Calculated properties

## hydroxylated α-cristobalite SiO2(101) with 4.9 single silanols per nm², reaction Hf-O-H* + ZrCl4 → Hf-O-ZrCl3* + HCl (next cycle's ligand exchange; following O-H* + HfCl4 → O-HfCl3* + HCl and then O-HfCl3* + H2O → O-HfCl2(OH)* + HCl and then O-HfCl2(OH)* + H2O → O-HfCl(OH)2* + HCl and then O-HfCl(OH)2* + H2O → O-Hf(OH)3* + HCl; the grafted Hf is bonded to one O and one OH of the surface), 1.63 nm² surface cell
transition-state theory on r2SCAN+rVV10 results
remark: this method missed its lab check on barriers; a lower path may exist; the products lie above the transition state
log k (base 10, s⁻¹) referenced to the adsorbed state, T = 100 °C: -2.3
log k (base 10, s⁻¹) referenced to the adsorbed state, T = 200 °C: 0.9
log k (base 10, s⁻¹) referenced to the adsorbed state, T = 300 °C: 2.9
log k (base 10, s⁻¹) referenced to the adsorbed state, T = 400 °C: 4.4